MnCoSe₂ in P3̄m1, #164, element: Co; PBEsol+U+V; average linear-response Hubbard U: 6.46 eV; metal–ligand Hubbard ⟨V⟩ (LR): 0.32 eV; d character of the VBM (PBEsol+U+V): 9 %
Na3Mn2O5 in P-1, element: Mn; PBEsol+U+V; average linear-response Hubbard U: 7.16 eV; metal–ligand Hubbard ⟨V⟩ (LR): 1.02 eV; d character of the VBM (PBEsol+U+V): 14 %
TcCuAc₂O₆ in P2₁/c, #14, element: Tc; PBEsol+U+V; average linear-response Hubbard U: 4.77 eV; metal–ligand Hubbard ⟨V⟩ (LR): 0.96 eV; d character of the VBM (PBEsol+U+V): 24 %
CoF3 in C2/c, element: Co; PBEsol+U+V; average linear-response Hubbard U: 6.68 eV; metal–ligand Hubbard ⟨V⟩ (LR): 1.34 eV; d character of the VBM (PBEsol+U+V): 11 %
ε-ferric oxyhydroxide, element: Fe; PBEsol+U+V; average linear-response Hubbard U: 6.09 eV; metal–ligand Hubbard ⟨V⟩ (LR): 0.94 eV; d character of the VBM (PBEsol+U+V): 17 %
RbCuFeF7 in Pc, element: Cu; PBEsol+U+V; average linear-response Hubbard U: 8.47 eV; metal–ligand Hubbard ⟨V⟩ (LR): 1.44 eV; d character of the VBM (PBEsol+U+V): 20 %
MnCuF₄ in I4/mcm, #140, element: Mn; PBEsol+U+V; average linear-response Hubbard U: 5.98 eV; metal–ligand Hubbard ⟨V⟩ (LR): 0.88 eV; d character of the VBM (PBEsol+U+V): 46 %
FeNaOSe in Pna2₁, #33, element: Fe; PBEsol+U+V; average linear-response Hubbard U: 5.92 eV; metal–ligand Hubbard ⟨V⟩ (LR): 0.94 eV; d character of the VBM (PBEsol+U+V): 6 %
Co₂Cs₃O₅ in Pm, #6, element: Co; PBEsol+U+V; average linear-response Hubbard U: 7.37 eV; metal–ligand Hubbard ⟨V⟩ (LR): 1.80 eV; d character of the VBM (PBEsol+U+V): 11 %
spinel manganese ferrite in Fd3̄m, #227, element: Mn; PBEsol+U+V; average linear-response Hubbard U: 7.29 eV; metal–ligand Hubbard ⟨V⟩ (LR): 1.20 eV; d character of the VBM (PBEsol+U+V): 17 %
RbCoF4 in Cmcm, element: Co; PBEsol+U+V; average linear-response Hubbard U: 5.99 eV; metal–ligand Hubbard ⟨V⟩ (LR): 1.27 eV; d character of the VBM (PBEsol+U+V): 15 %